Relaxed structures from a DFT study of Nb on Hf's site near the interface of monoclinic HfO2(001) on amorphous SiO2

They can include metastable forms and reference structures, such as a clean host or a free molecule. Learned potentials proposed many of the starting structures, and made any amorphous part.

A periodic cell (Hf99NbO356Si78, charge +1), relaxed in HSE06:
534
Lattice="11.5873 11.5557 0 -11.3424 11.5557 0 0 0 26.6217" pbc="T T T"
O -0.954 1.831 0.105
O 0.525 4.08 0.068
O 2.893 8.596 0.073
O -3.509 8.825 0.104
O 7.937 8.826 0.096
O -7.987 11.346 0.1
O 3.449 11.309 0.084
O -0.839 13.384 0.11
O 0.657 15.635 0.055
O 3.014 20.207 0.091
O 1.225 6.717 0.245
O 1.309 18.301 0.215
O 6.281 15.7 0.313
O -5.181 15.785 0.327
O -1.833 5.295 0.53
O 0.608 9.295 0.514
O 2.912 13.84 0.518
O -8.545 13.88 0.522
O -1.695 16.86 0.515
O 0.726 20.871 0.509
O -3.88 11.818 0.62
O 7.589 11.81 0.615
Hf -5.767 11.402 0.681
Hf 5.702 11.42 0.67
O -6.009 7.017 0.759
O 5.348 7.101 0.77
Nb 3.586 6.814 0.932
Hf -1.468 9.01 0.982
Hf 3.67 18.338 0.951
Hf -1.315 20.579 0.964
Hf 0.79 2.23 1.232
Hf 0.914 13.784 1.221
Hf -3.71 4.484 1.256
Hf -3.552 16.043 1.251
Hf -2.209 12.338 1.408
Hf 9.255 12.347 1.409
Hf 4.847 14.746 1.392
Hf -6.593 14.769 1.393
Hf 2.407 10.095 1.538
Hf 0.115 5.575 1.602
Hf -9.044 10.105 1.556
Hf 0.262 17.144 1.583
O 3.634 5.059 1.713
Hf -4.645 7.99 1.679
Hf 6.874 8.029 1.704
O -10.136 11.875 1.781
O 1.324 11.855 1.773
O -3.027 14.236 1.813
O 8.437 14.237 1.818
O 3.74 16.455 1.759
O -5.603 9.738 1.887
O 5.875 9.731 1.888
O -0.832 7.351 2.015
O -0.714 18.913 2.005
O -1.327 10.682 2.402
O 10.132 10.687 2.401
O -5.877 13.034 2.353
O 5.583 12.987 2.357
O -3.608 17.731 2.434
O -3.724 6.167 2.467
O 3.297 8.263 2.493
O 1.032 15.331 2.541
O 0.914 3.772 2.554
O -8.174 8.366 2.568
O -0.642 1.742 2.739
O -2.847 8.666 2.72
O 8.605 8.671 2.713
O -0.508 13.291 2.738
O 3.85 10.922 2.786
O -7.596 10.98 2.783
O -5.034 15.574 2.826
O 6.425 15.567 2.83
O 1.805 17.827 2.82
O 1.619 6.245 2.878
O -1.155 5.106 3.23
O 3.67 14.404 3.228
O -7.79 14.47 3.19
O -1.02 16.669 3.218
O 1.28 9.723 3.265
O -3.195 12.11 3.28
O 8.265 12.109 3.279
O 1.381 21.3 3.27
O -5.575 7.587 3.492
O 5.891 7.574 3.463
Hf 2.582 4.635 3.748
Hf -1.979 6.967 3.717
Hf 0.344 11.549 3.656
Hf -11.12 11.558 3.658
Hf -4.185 13.846 3.692
Hf 7.269 13.845 3.693
Hf 2.748 16.172 3.697
Hf -1.832 18.52 3.716
Hf 4.847 9.341 3.751
Hf -6.624 9.36 3.751
Hf -7.373 12.642 4.018
Hf 4.093 12.6 4.029
Hf 1.747 7.92 4.139
Hf -2.796 10.299 4.105
Hf 8.671 10.309 4.11
Hf 1.902 19.49 4.133
Hf -0.617 3.348 4.168
Hf -5.151 5.691 4.18
Hf -0.476 14.905 4.158
Hf -5.029 17.238 4.181
O 2.063 12.337 4.405
O -9.4 12.372 4.398
O -2.611 3.028 4.516
O 4.316 5.391 4.475
O -4.807 10.034 4.46
O 6.653 10.015 4.458
O -2.481 14.595 4.505
O 4.445 16.947 4.479
O -0.247 7.552 4.579
O -0.109 19.114 4.564
O -0.913 10.552 5.045
O 10.548 10.563 5.045
O -5.483 12.884 5.024
O 5.984 12.868 5.029
O 1.302 3.65 5.11
O -3.249 5.931 5.12
O 3.633 8.255 5.128
O 1.434 15.193 5.098
O -3.125 17.491 5.103
O -7.815 8.259 5.159
O -0.302 1.471 5.34
O -7.085 10.738 5.344
O 4.385 10.717 5.345
O -0.182 13.022 5.332
O 2.072 6.074 5.434
O -2.513 8.387 5.373
O -4.731 15.343 5.385
O 6.729 15.333 5.387
O 2.194 17.636 5.412
O -2.38 19.943 5.365
O 1.359 8.96 5.922
O -3.181 11.305 5.92
O 8.28 11.303 5.918
O -7.747 13.633 5.878
O 3.721 13.594 5.894
O -0.84 15.945 5.947
O 1.489 20.532 5.914
O -0.969 4.381 5.961
O -5.508 6.593 6.049
O 5.957 6.606 6.035
Hf 1.599 1.741 6.293
Hf -5.182 10.964 6.297
Hf 6.28 10.963 6.301
Hf 1.72 13.294 6.286
Hf -2.853 15.614 6.349
Hf -0.482 20.178 6.346
Hf -2.988 4.057 6.357
Hf 3.935 6.358 6.385
Hf -0.619 8.62 6.355
Hf 4.053 17.915 6.38
Hf -8.353 9.66 6.746
Hf 3.103 9.656 6.742
Hf -1.435 11.977 6.715
Hf 10.028 11.978 6.72
Hf -6.021 14.314 6.719
Hf 5.439 14.308 6.72
Hf 0.764 5.068 6.811
Hf -3.768 7.35 6.798
Hf 0.9 16.623 6.79
Hf -3.638 18.909 6.791
O 2.136 11.443 7.035
O -9.322 11.453 7.036
O 4.376 4.542 7.146
O -4.75 9.127 7.101
O 6.722 9.128 7.102
O -2.367 13.795 7.13
O 9.095 13.793 7.137
O 4.488 16.088 7.138
O -0.149 6.859 7.247
O -0.022 18.414 7.234
O -0.587 10.279 7.644
O -0.462 21.834 7.642
O 1.649 3.353 7.715
O -5.136 12.609 7.65
O 6.33 12.604 7.655
O 1.774 14.908 7.707
O -2.895 5.655 7.772
O -7.464 7.96 7.764
O 4.002 7.961 7.751
O -2.77 17.214 7.759
O -6.679 10.52 7.929
O 4.786 10.517 7.927
O 0.229 12.843 7.945
O 0.104 1.287 7.95
O 2.452 5.913 8.047
O -2.112 8.193 8.034
O -4.318 15.18 7.99
O 7.143 15.178 7.995
O 2.574 17.47 8.037
O -1.986 19.748 8.028
O 2.012 9.301 8.505
O -2.517 11.638 8.514
O 8.946 11.634 8.515
O -7.069 13.985 8.526
O 4.402 13.986 8.533
O 2.133 20.859 8.502
O -0.311 4.707 8.625
O -0.186 16.262 8.611
O -4.799 7.036 8.679
O 6.664 7.033 8.668
Hf -5.797 8.808 8.944
Hf 5.668 8.807 8.941
Hf -10.375 11.113 8.879
Hf 1.089 11.112 8.878
Hf -3.43 13.428 8.904
Hf 8.034 13.427 8.908
Hf 3.325 4.208 8.982
Hf 3.448 15.763 8.976
Hf -1.238 6.514 9.08
Hf -1.109 18.067 9.069
Hf -6.642 12.154 9.287
Hf 4.823 12.153 9.288
Hf 0.158 2.89 9.384
Hf -4.366 5.206 9.444
Hf -2.089 9.834 9.364
Hf 9.377 9.829 9.363
Hf 0.282 14.449 9.374
Hf -4.243 16.763 9.438
Hf 2.487 7.554 9.46
Hf 2.614 19.111 9.457
O -4.075 9.539 9.728
O 7.39 9.533 9.729
O -8.637 11.816 9.664
O 2.828 11.815 9.661
O -1.828 2.434 9.873
O 0.527 7.098 9.93
O -1.705 13.992 9.865
O -6.247 16.445 9.863
O 5.217 16.447 9.862
O 0.652 18.655 9.921
O -0.208 10.136 10.2
O -4.757 12.403 10.249
O -0.086 21.693 10.199
O 2.021 3.183 10.308
O 6.708 12.4 10.253
O 2.143 14.738 10.301
O -2.502 5.375 10.398
O -7.038 7.74 10.388
O 4.425 7.739 10.381
O -2.378 16.929 10.385
O 0.467 0.993 10.55
O -6.327 10.231 10.512
O 5.138 10.23 10.511
O 0.588 12.549 10.546
O -4.004 14.847 10.529
O 7.46 14.847 10.533
O 2.836 5.601 10.641
O 2.958 17.159 10.634
O -1.771 7.914 10.73
O -1.647 19.469 10.726
O 2.11 8.829 11.108
O 8.969 10.95 11.135
O -2.495 10.952 11.136
O -7.026 13.182 11.062
O 4.438 13.179 11.063
O 2.234 20.386 11.105
O -0.09 15.425 11.248
O -0.213 3.865 11.258
O -4.751 6.117 11.514
Hf -9.022 12.767 11.531
Hf 2.442 12.767 11.527
O -4.625 17.675 11.508
Hf -2.249 3.622 11.593
Hf 4.71 5.921 11.631
Hf -4.404 10.459 11.606
Hf 7.061 10.458 11.606
Hf -2.125 15.179 11.585
Hf 4.831 17.477 11.631
Hf 0.114 8.245 11.718
Hf 0.238 19.8 11.713
Hf -0.709 11.533 11.834
Hf 10.756 11.531 11.835
Hf -5.214 13.757 11.795
Hf 6.249 13.755 11.797
Hf -7.61 9.464 11.9
Hf 3.854 9.466 11.898
Hf 1.552 4.593 12.04
Hf 1.675 16.148 12.032
O -8.444 11.138 12.338
O 3.018 11.138 12.335
Hf -3.059 7.03 12.396
O -3.945 8.759 12.373
O 7.522 8.759 12.377
Hf -2.934 18.587 12.393
O -6.333 15.416 12.488
O 5.131 15.414 12.491
O 1.462 6.868 12.579
O 1.585 18.423 12.573
O -0.453 9.834 12.707
O -0.329 21.387 12.704
O -1.709 13.206 12.793
O 9.755 13.203 12.797
O 2.663 14.447 12.843
O 2.543 2.892 12.85
O -4.139 12.228 12.875
O 7.326 12.226 12.877
O -7.46 7.699 12.992
O 4.007 7.699 12.989
O -3.729 14.626 13.038
O 7.735 14.624 13.041
O -2.122 4.943 13.088
O -6.012 10.511 13.085
O 5.451 10.51 13.084
O -1.998 16.501 13.078
O -0.986 7.066 13.178
O -10.652 12.203 13.154
O 0.812 12.205 13.153
O -0.86 18.623 13.175
O 3.286 5.386 13.275
O 3.406 16.939 13.272
Si -7.344 14.669 13.546
Si 4.116 14.666 13.545
Si 2.719 6.879 13.591
O -6.561 13.16 13.596
O 4.901 13.159 13.594
Si -3.096 13.26 13.644
Si 8.368 13.257 13.647
O 0.588 16.329 13.647
Si 2.839 18.432 13.59
O 0.465 4.775 13.655
Si -0.885 5.578 13.941
Si -0.761 17.132 13.934
Si -6.311 11.613 14.235
Si 5.153 11.612 14.235
O 1.602 9.823 14.268
O 1.724 21.373 14.267
O -3.403 6.928 14.368
O -3.273 18.477 14.367
Si -10.643 11.275 14.469
Si 0.823 11.28 14.47
O 2.312 7.41 15.065
O -0.682 11.012 15.061
O 10.781 11.008 15.056
O -7.548 11.068 15.073
O 3.916 11.065 15.072
O -7.436 15.08 15.059
O 4.01 15.067 15.06
O 2.429 18.958 15.064
O -3.146 13.236 15.266
O 8.318 13.236 15.269
O -5.206 11.808 15.383
O 6.256 11.81 15.382
O -1.063 5.375 15.539
Si 1.619 8.8 15.537
O -0.94 16.923 15.531
Si 1.74 20.351 15.537
O -2.493 9.094 15.562
O 8.971 9.089 15.564
O -9.839 11.954 15.722
O 1.628 11.962 15.72
Si -3.245 7.657 15.779
Si -3.115 19.203 15.78
O 0.075 8.641 15.959
Si -1.108 9.763 16.014
O 0.198 20.197 15.963
Si -0.987 21.317 16.013
Si -4.451 12.941 16.235
Si 7.009 12.945 16.234
Si -8.569 11.125 16.304
Si 2.896 11.13 16.305
O -4.699 7.874 16.422
O 6.771 7.852 16.424
O -5.341 14.293 16.444
O 6.119 14.298 16.434
Si -6.732 15.137 16.497
Si 4.725 15.139 16.492
O -9.001 9.594 16.676
O 2.459 9.601 16.678
O 4.783 5.154 16.801
O 4.893 16.715 16.779
O -2.453 6.87 16.984
O -2.318 18.42 16.983
Si -1.222 5.834 17.078
Si -1.089 17.38 17.071
O -1.227 10.31 17.511
O 10.234 10.315 17.507
O -7.814 14.52 17.511
O 3.655 14.526 17.522
O 0.134 6.559 17.577
O 4.569 7.711 17.648
O -7.94 11.876 17.573
O 3.528 11.883 17.57
O 0.272 18.098 17.566
O -6.892 7.708 17.663
O -4.13 12.328 17.693
O 7.324 12.335 17.695
Si -5.386 8.32 17.795
Si 6.076 8.321 17.783
Si 4.189 6.156 17.931
O -5.158 9.906 17.898
O 6.313 9.906 17.868
Si 4.321 17.705 17.932
O 2.608 5.999 18.102
O 2.742 17.548 18.125
O -1.453 4.665 18.218
O -1.32 16.208 18.209
Si -8.272 13.247 18.373
Si 3.199 13.25 18.38
O 1.498 1.714 18.7
Si -4.427 11.088 18.722
Si 7.031 11.084 18.712
O 1.628 13.269 18.712
Si 1.193 6.36 18.769
Si 1.32 17.912 18.771
Si -1.397 10.581 19.078
Si 10.061 10.583 19.073
O -4.81 7.69 19.188
O 6.638 7.707 19.189
O 4.939 5.689 19.283
O 5.095 17.216 19.261
O -2.992 10.691 19.377
O 8.465 10.691 19.369
O -0.594 11.925 19.448
O 10.863 11.927 19.445
O 1.327 7.703 19.636
O 1.441 19.263 19.628
Si -0.755 4.37 19.684
O 0.656 5.166 19.715
O -7.371 13.289 19.695
O 4.1 13.283 19.702
Si -0.63 15.92 19.679
O 0.775 16.724 19.72
Si 0.382 1.465 19.85
O -0.713 9.382 19.932
O -5.495 11.417 19.885
O 5.953 11.388 19.872
Si 0.511 13.016 19.861
O -0.598 20.94 19.927
O -0.451 2.827 20
O -0.323 14.38 20.011
Si -5.325 6.43 20.055
Si 6.122 6.452 20.059
O -4.088 5.448 20.323
O -3.987 17.017 20.316
Si 0.729 8.907 20.501
O -9.647 10.116 20.453
O 1.826 10.108 20.465
Si 0.846 20.467 20.494
Si 4.945 12.339 20.69
Si -6.528 12.35 20.69
O -1.67 4.863 20.927
O -1.563 16.417 20.908
O -10.158 12.549 21.199
O 1.308 12.538 21.212
O -5.999 6.824 21.485
O 5.465 6.849 21.499
O -7.665 11.54 21.549
O -5.543 13.292 21.543
O 5.958 13.268 21.523
Si -3.025 16.576 21.532
Si -3.137 5.01 21.55
Si -9.268 11.23 21.578
Si 2.205 11.223 21.59
O 3.807 11.538 21.559
O -6.142 15.779 22.019
O 5.352 15.751 21.995
O 0.675 20.028 22.05
O 0.553 8.464 22.055
O 7.876 15.148 22.149
O -3.611 15.165 22.135
Si -5.109 14.581 22.379
Si 6.376 14.555 22.374
Si 5.042 5.733 22.585
Si 5.16 17.256 22.567
O -3.167 6.188 22.688
O -3.044 17.755 22.669
O -9.747 10.604 23.018
O 1.731 10.585 23.03
O 3.669 17.377 23.112
O 3.562 5.886 23.167
Si 0.759 9.312 23.411
Si 0.876 20.884 23.403
O -5.461 5.841 23.856
O 6.189 14.03 23.906
O -5.272 14.073 23.919
O -5.326 17.414 23.869
Si -4.068 6.61 23.981
O -0.668 9.796 23.971
Si -3.926 18.179 23.971
O -0.56 21.361 23.95
O -4.345 8.173 24.246
O 7.133 8.184 24.237
O -1.198 12.242 24.337
O 10.284 12.254 24.332
O -0.176 2.975 24.418
O 1.718 4.732 24.415
O -0.114 14.536 24.423
O 1.842 16.208 24.365
O -3.168 10.404 24.501
O 8.291 10.427 24.496
Si 3.232 5.188 24.587
O 1.342 8.373 24.599
O -7.788 13.017 24.608
O 3.66 12.984 24.59
Si 3.346 16.721 24.563
O 1.467 19.965 24.595
O -0.761 5.479 24.765
Si -1.642 10.753 24.807
Si 9.822 10.767 24.796
O -0.611 17.059 24.758
Si -6.515 14.013 24.92
Si 4.936 13.983 24.899
O 4.271 15.441 24.946
O -7.192 15.474 24.974
Si 0.335 4.355 25.084
Si 0.462 15.905 25.066
Si -0.345 1.606 25.212
Si -0.244 13.162 25.21
O -3.314 6.045 25.304
Si -4.178 9.408 25.293
Si 7.285 9.424 25.282
O -3.175 17.603 25.289
O -5.504 10.197 25.722
O 5.952 10.195 25.713
O -10.189 12.631 25.691
O 1.258 12.633 25.678
O 3.564 17.767 25.715
Si -1.779 6.206 25.781
O 3.485 6.218 25.786
Si -1.639 17.775 25.767
O -1.279 7.699 26.024
Si 2.894 12.645 25.978
Si -8.557 12.67 25.994
O -1.184 19.28 26.007
Si 1.369 8.188 26.196
Si 1.519 19.777 26.189
O -1.48 10.75 26.427
O 9.981 10.761 26.415
O -6.102 13.427 26.391
O 5.337 13.375 26.369
